Simulation summary

* MoSeTe (P6₃mc, no. 186): rVV10 electron effective mass 0.58 m0
* lanthanum yttrium aluminum oxide (LaYAl₂O₆) (R32, no. 155), under biaxial strain of +2% in the (0001) plane, other dimensions fixed: DFT-PBE electron effective mass 1.50 m0
* 24R-SiC (R3m), +1% biaxial strain in the (0001) plane: vdW-DF electron effective mass 0.46 m0; vs experimental value: unstrained SiC (phase not stated): electron mass 0.6 m_e
* ordered Ge₀.₅Si₀.₅O₂ (C2, no. 5), (001) plane strained biaxially by +1.5%: DFT-PBE electron effective mass 0.59 m0
* lanthanum aluminum lutetium oxide (LaAlLu₂O₆) (Amm2, no. 38): PW91 electron effective mass 0.54 m0
* HfSi5N8 (Pm): DFT-PBEsol electron effective mass 0.91 m0
* gallium aluminum phosphide (Ga₅AlP₆) (C222, no. 21), (001) plane strained biaxially by -2.4%: PBEsol+D3(BJ) electron effective mass 0.33 m0
* PbGeSeTe (R3m, no. 160): DFT-PBEsol electron effective mass 0.14 m0
* strontium gallium arsenide (SrGa₂As₂) (P2₁/c, no. 14), (001) plane strained biaxially by -1%: revPBE+D3(BJ) electron effective mass 0.31 m0
* cubic CaZrO₃ (Pm3̄m, no. 221), under 4.5 GPa: DFT (LDA) electron effective mass 0.48 m0
* LaYScAlO₆ (R3, no. 146), (101̄0) plane strained biaxially by +2.4%: SCAN (remark: doubtful) electron effective mass 3.55 m0
* magnesium zinc oxide (Mg₂ZnO₃) (P3̄m1, no. 164), (112̄0) plane strained biaxially by +1%: DFT-PBEsol electron effective mass 0.30 m0
* ordered Mg₀.₂₅Cd₀.₂₅Zn₀.₅Te (Cm, no. 8): PBE+D3(BJ) electron effective mass 0.09 m0
* ordered BaZr₀.₅Ti₀.₅O₃ (Pmm2, no. 25), (001) plane strained biaxially by -2.25%: AM05 electron effective mass 0.68 m0
* ordered MgSn₀.₅Si₀.₅Sb₂ (I4̄, no. 82): DFT-PBEsol (remark: doubtful) electron effective mass 0.32 m0
* calcium lead chloride (Ca₂PbCl₆) (P3̄m1, no. 164): DFT-PBE electron effective mass 0.88 m0
* tetragonal TlInTe₂: DFT (LDA) electron effective mass 0.16 m0
* Na2Zn2O3 (P43212), +2% biaxial strain in the (100) plane: DFT-PBEsol electron effective mass 0.24 m0
* lead titanium oxide (PbTiO₃) (Pm3̄m, no. 221), at the lattice parameters of PbZrO₃: DFT-PBEsol (remark: doubtful) electron effective mass 0.75 m0
* LaTiNO₂ (Pmma, no. 51): mBJ (remark: doubtful) electron effective mass 0.69 m0
* KAg₂PS₄ (I4̄2m, no. 121), under 6 GPa: DFT (LDA) electron effective mass 0.23 m0
* copper aluminum chloride (CuAlCl₄) (P2/m, no. 10), under uniaxial strain of +1.2% in the [100] direction: DFT (LDA) electron effective mass 0.43 m0
* Ge3SSeTe (Cm): GLLB-SC electron effective mass 0.21 m0
* ordered W₀.₅Mo₀.₅SSe (P6̄m2, no. 187): PBE+D3(BJ) electron effective mass 0.50 m0